PBEsol predicts that InScAlN3 (space group P3m1, no. 156) has a volume of 13.4 Å³/atom. LDA gives ordered InP0.4As0.6 (space group C2, no. 5) a volume of 26.5 Å³/atom.